- Sc₃PTe (P-1, triclinic): vdW-DF3-opt2 density of states within about 0.4 eV of the Fermi level 0.834 states/eV per atom
- Ta₃Nb₁₃ (Amm2, orthorhombic): vdW-DF3-opt2 density of states within about 0.4 eV of the Fermi level 1.442 states/eV per atom
- GeSi₂C₂Sn (P6₃mc, hexagonal), substitutional As on the Sn site, site fraction 1/8: r2SCAN+SOC density of states within about 0.4 eV of the Fermi level 0.151 states/eV per atom
- TiWCo₈Al₂ (P3m1, trigonal), neutral Ti on the Co site (site 2 of 4), 36-atom supercell: r2SCAN density of states within about 0.4 eV of the Fermi level 0.930 states/eV per atom, spin polarisation near the Fermi level -32.44 %, net spin moment of the cell 36.19 μB, largest spin moment on one atom 1.829 μB
- pyrite-type palladium diselenide: LDA density of states within about 0.4 eV of the Fermi level 0.565 states/eV per atom
- Mn₃Se₄Te₂ (P3m1, trigonal), neutral vacancy on the Mn sublattice (site 2 of 3), 36-atom supercell: r2SCAN+rVV10 density of states within about 0.4 eV of the Fermi level 0.401 states/eV per atom, spin polarisation near the Fermi level 56.14 %, net spin moment of the cell 30.47 μB, largest spin moment on one atom 3.566 μB
- FeZn₁₃ (C2/m, monoclinic), substitutional Ga on the Zn site (site 1 of 5), 3.85% Ga doping: HSE06 density of states within about 0.4 eV of the Fermi level 0.216 states/eV per atom
- Ca2BiS (R-3m): r2SCAN+D3(BJ)-ATM density of states within about 0.4 eV of the Fermi level 0.277 states/eV per atom
- Tl₃CdSb (P2₁/m, monoclinic): HISS density of states within about 0.4 eV of the Fermi level 0.371 states/eV per atom
- D03 Fe3Ga (Fm-3m): r2SCAN density of states within about 0.4 eV of the Fermi level 0.737 states/eV per atom, spin polarisation near the Fermi level -52.20 %, largest spin moment on one atom 2.544 μB; vs expt.: ordered moment 2.18 μB (for Fe, 298 K, site D)
- TaWS₂Te₂ (P-6m2, hexagonal), substitutional Nb on the Ta site, 11.1% Nb doping: rVV10 (remark: doubtful: the cells may differ in a second way, such as a distortion that only some of them made, so their differences needn't come from the stated change) density of states within about 0.4 eV of the Fermi level 0.671 states/eV per atom
- Ra₂HgAs₂ (P4/mbm, tetragonal), substitutional Bi on the As site, site fraction 1/12: OFR2 density of states within about 0.4 eV of the Fermi level 0.414 states/eV per atom